Simulation summary

Formula  Symmetry  System  Method  Remark  ΔE relative to P63/mmc [meV/atom]
γ-elemental nitrogen  -  -  DFT (LDA)  -  -15.49
titanium(IV) oxide  P6222  starting from the P3221 structure  DFT-r2SCAN  -  3.34
Zr2N2Te  P-3m1  -  DFT (LDA)  doubtful: it includes the strain energy of another functional's geometry  4.16
ε-InSe  P-6m2  -  optB86b-vdW  doubtful: it includes the strain energy of another functional's geometry  -1.11
vanadium aluminium carbide  R3m  -  vdW-DF-cx  doubtful: it includes the strain energy of another functional's geometry  12.76
Sc3Ga  Immm  -  DFT-HSE06  doubtful: it includes the strain energy of another functional's geometry  -30.43
MgYAu2  Amm2  -  SCAN  doubtful: it includes the strain energy of another functional's geometry  100.0
palladium  Im-3m  -  PET-MAD-S 1.6 (machine-learned potential)  -  31.13
LaCu2Ga  R-3m  -  LAK  doubtful: it includes the strain energy of another functional's geometry  -3.73
IrSn  R-3m  -  optB88-vdW  doubtful: it includes the strain energy of another functional's geometry  336.6
palladium monotelluride  Fm-3m  -  RPA@r2SCAN  -  63.50
ZnTe  P63/mmc  started as NiAs type  PET-MAD-S 1.6 (machine-learned potential)  -  126.0
wurtzite mercury(II) telluride  -  -  AM05  -  -147.1
chromium(III) nitride  P63mc  -  DFT (LDA)  doubtful: it includes the strain energy of another functional's geometry  18.80
Ni2In  Cmcm  -  DFT (LDA)  doubtful: it includes the strain energy of another functional's geometry  -20.86
wurtzite mercury(II) selenide  P63mc  -  PET-MAD-S 1.6 (machine-learned potential)  -  -90.70